DFT results

rev-vdW-DF2 predicts that Al4Pd2Sc3 (P-6) has a density of electronic states g(E) within roughly 0.2 eV on either side of the Fermi level of 0.378 states/eV per atom.

OFR2 predicts that In5Ag2 (C2/m) (fixed Cu2In5 cell) has a density of electronic states g(E) within roughly 0.2 eV on either side of the Fermi level of 0.399 states/eV per atom.

LDA gives TiIrScSi2 (C2/m) a density of electronic states g(E) within roughly 0.2 eV on either side of the Fermi level of 0.502 states/eV per atom.

LDA predicts that TaNbInC (P-3m1) has a density of electronic states g(E) within roughly 0.2 eV on either side of the Fermi level of 0.437 states/eV per atom.